At the PET-OMAD-S (machine-learned potential) level, AlMoN2 in R-3m, No. 166 shows a shear modulus (VRH average) of 226.7 GPa, a modulus of elasticity (Hill average) of 546.9 GPa, a c11 of 578.0 GPa, a c12 of 173.9 GPa, a c13 of 155.3 GPa and a c33 of 667.8 GPa.
According to PBEsol, Sn2GeSb in Cm, No. 8 has a V/N of 25.1 Å3/atom.
According to PBEsol, Cd2As3I in C2/c, No. 15 ((001) in-plane biaxial strain of +4.5%, no out-of-plane cell relaxation) (remark: doubtful) has a strain energy of 31.89 meV atom⁻¹.
According to PBEsol, Ca3ZnF8 in Cmmm, No. 65 ((100) in-plane biaxial strain of -3.6%) has an electron effective mass of 0.59 m_0.